At the HSE06+D3 level, orthorhombic BiPtTiO$_{6}$ (space group P2$_{1}$2$_{1}$2$_{1}$, #19) shows a net moment of 0.00 μB/atom.

According to r2SCAN meta-GGA, orthorhombic Fe$_{2}$PdSn (space group Cmcm, #63) has a net moment of 1.43 μB/atom.

According to r2SCAN meta-GGA, cubic KSrHfNbO$_{6}$ (space group F$\bar{4}$3m, #216) has a net moment of 0.00 μB/atom.

At the r2SCAN meta-GGA level, monoclinic Sr$_{2}$TiSiO$_{6}$ (space group P2$_{1}$, #4) shows a net moment of 0.00 μB/atom.

At the r2SCAN meta-GGA level, Ti2FeNi3ZnSn (space group R3m) shows a net moment of 0.00 μB/atom.

At the r2SCAN meta-GGA level, tetragonal Sc$_{4}$ZrV$_{2}$Fe$_{8}$ (space group I4$_{1}$/a, #88) shows a net moment of 0.65 μB/atom.

According to r2SCAN meta-GGA, monoclinic CrTa$_{5}$N$_{3}$ (space group Cm, #8) has a net moment of 0.00 μB/atom.

According to r2SCAN meta-GGA, orthorhombic TcNiSi$_{2}$ (space group Pnma, #62) has a net moment of 0.00 μB/atom.